DFT results

crystal	symmetry	case	theory	remark	average nearest-neighbor outward relaxation at the defect site [Å]	maximum change in position of a host atom [Å]
SnHfO4	Cmmm	neutral O vacancy (next to 2 Hf and 1 Sn), 24-atom cell	DFT (PBEsol)	-	-0.118	0.657
MoSeTe	P-3m1	neutral Mo-on-Se antisite, under +1.2% of biaxial strain in the (0001) plane (on the ordered crystal's own axes), 24-atom cell	rev-vdW-DF2	-	-0.142	0.147
Ge$_{4}$SnSiN$_{8}$	R3m, rhombohedral	neutral N vacancy defect ($\mathrm{Vac_{N}}$) (next to 2 Ge, 1 Si and 1 Sn), 28 atoms per supercell	DFT (PBEsol)	-	-0.008	0.388
Al$_{3}$Ga$_{3}$P$_{5}$As	P3m1, trigonal	neutral Ga vacancy defect ($\mathrm{Vac_{Ga}}$) (site 3 of 3), 36 atoms per supercell	DFT (PBEsol)	-	-0.246	0.450
VTi$_{2}$HfO$_{8}$	Cmmm, orthorhombic	neutral O vacancy defect ($\mathrm{Va_{O}}$) (next to 2 Ti and 1 V), 24 atoms per supercell	DFT (LDA)	-	0.348	0.399
rock-salt LaAs	Fm$\bar{3}$m, cubic	neutral La vacancy defect ($\mathrm{Vac_{La}}$), 32 atoms per supercell	DFT (PBE)	-	0.104	0.104
Al$_{5}$W	P6$_{3}$22, hexagonal	neutral Al vacancy defect ($\mathrm{Vac_{Al}}$) (site 2 of 3), 36 atoms per supercell	DFT (PBE)	-	-0.026	0.146
HfTiN2Cl2	Pmm2	neutral Cl vacancy (next to 2 Ti), 24-atom cell	PBE+D3(BJ)	-	0.146	0.216
ε-InSe	P$\bar{6}$m2, hexagonal	neutral In antisite on the Se site ($\mathrm{In_{Se}}$) (site 1 of 2), biaxial ε$_{∥}$ = -2% on (0001), 32 atoms/cell	PBE+D3(BJ)	-	-0.122	0.127
Zn$_{4}$SeS$_{3}$	P$\bar{4}$3m, cubic	neutral S vacancy defect ($\mathrm{Vac_{S}}$), 32 atoms per supercell	DFT (r2SCAN)	-	-0.297	0.298
Heusler SnAg$_{2}$Li	Fm$\bar{3}$m, cubic	neutral Sn vacancy defect ($\mathrm{Vac_{Sn}}$), 32 atoms per supercell	DFT (PBEsol)	-	-0.256	0.256
NiGa2S4	C2/m	neutral Ga vacancy, 28-atom cell	rev-vdW-DF2	doubtful	-0.252	0.383
Ta$_{4}$ZrC$_{5}$	C2/m, monoclinic	neutral C vacancy defect ($\mathrm{Vac_{C}}$) (next to 5 Ta and 1 Zr), 30 atoms per supercell	DFT (r2SCAN)	-	0.088	0.115
SnCuO$_{2}$	Pm, monoclinic	neutral Sn vacancy defect ($\mathrm{Vac_{Sn}}$) (site 2 of 3), 24 atoms per supercell	DFT (LDA)	-	0.237	1.276
SnGeSi$_{2}$O$_{8}$	Cmm2, orthorhombic	neutral O vacancy defect ($\mathrm{Vac_{O}}$) (next to 1 Ge, 1 O, 1 Si and 1 Sn), 24 atoms per supercell	DFT (PBEsol)	-	-0.200	0.730
Cd₃SSeTe	P3m1, trigonal	neutral Te-on-S antisite, supercell of 24 atoms	DFT (PBE)	-	0.197	0.305